Calculated properties

M06-SX gives triclinic W₂MoSe₃STe₂ (P1, triclinic) (Cm site ordering, fraction of unlike pairs = 17%) (remark: doubtful: it includes the strain energy of another functional's geometry) an energy relative to the Cm order with 42% unlike pairs of -8.105 meV/atom.
PBEsol0 predicts that monoclinic Be₂ZnCd₂SSe₄ (Cm, monoclinic) (Cm site ordering, fraction of unlike pairs = 67%) (remark: doubtful: it includes the strain energy of another functional's geometry) has an energy relative to the Cm order with 42% unlike pairs of -4.351 meV/atom.